## La-Y-Al compound LaY5Al6 (space group Immm)
r²SCAN results
number of electrons in occupied 5d states per La atom: 2.5
occupied La 5d band center relative to the Fermi level: -2.10 eV
number of electrons in occupied 4f states per La atom: 0.2
occupied La 4f band center relative to the Fermi level: -1.19 eV
number of electrons in occupied 4d states per Y atom: 2.2
occupied Y 4d band center relative to the Fermi level: -2.11 eV

## AuOsBr6 (gold osmium bromide) (space group C2/m), Mössbauer signal from 189Os nuclei
r2SCAN+rVV10 results
Os isomer shift relative to a ¹⁸⁹Ir source: 1.00 mm/s

## KMnClF2 (space group P4/mmm)
r2SCAN+U shifted to the HSE06 gap results
refractive index at 589 nm (E ⊥ c): 1.56
real part of the refractive index for E ∥ c at 589 nm: 1.64

## Ta-W-Rh compound Ta5W4Rh (space group P4/mmm)
r²SCAN results
imaginary part of the interband dielectric function at 3 eV: 17
imaginary part of the interband dielectric function at 5 eV: 19

## Ca-Ta-Ru compound CaTaRu2 (space group P4/mmm)
r²SCAN results
wavelength of the reflectance dip: 610 nm
reflectivity at the dip: 44 %

## C16H9ClF3N3O2 (space group Pc)
r2SCAN+rVV10 results
hole effective mass along b: 2.1 m_0

## LiV2O5 (lithium vanadium oxide) (space group Pmn21)
r2SCAN+U results
slope of E_g versus pressure: -34.2 meV/GPa
calculated V(dE_g/dV): 1.57 eV
calculated hydrostatic deformation potential of the lowest direct gap (dE/d ln V): 1.58 eV
volume scaling exponent of the magnetic moment: 0.04
B: 45.7 GPa

## K8Cr4UO18(NO3)2 (space group P-1)
r²SCAN results
number of electrons in occupied 5f states per U atom: 2.6
uranium 5f band centre (filled states only, valence band top at zero): -1.72 eV
number of electrons in occupied 2p states per N atom: 1.8
nitrogen 2p band centre (filled states only, valence band top at zero): -7.57 eV
number of electrons in occupied 2p states per O atom: 4.7
oxygen 2p band centre (filled states only, valence band top at zero): -2.13 eV

## Ti-Rh-Ir compound Ti5RhIr4 (space group P4/mmm)
r²SCAN results
CIE L*: 78
CIELAB a*: -1
b* coordinate in CIELAB colour space: 0.00
C*: 1

## La2Ru3B5 (lanthanum ruthenium boride) (space group C2)
r²SCAN results
number of electrons in occupied 5d states per La atom: 2.0
occupied La 5d band center relative to the Fermi level: -2.91 eV
number of electrons in occupied 4f states per La atom: 0.2
occupied La 4f band center relative to the Fermi level: -2.29 eV
number of electrons in occupied 4d states per Ru atom: 7.1
occupied Ru 4d band center relative to the Fermi level: -3.46 eV

## cubic perovskite TlCoF3
r2SCAN+U results
Tl-site V_zz: 0.112 ×10²¹ V/m²
electric field gradient asymmetry η at the thallium nucleus: 0.00
Co-site V_zz: 9.09 ×10²¹ V/m²
electric field gradient asymmetry η at the cobalt nucleus: 0.00
size of the Co NMR quadrupolar coupling C_Q: 92.3 MHz
highest Co NQR frequency: 19.8 MHz

## Zr-Cu-Ga compound ZrCuGa (space group P63/mmc)
r²SCAN results
atomic volume: 16.5 Å³/atom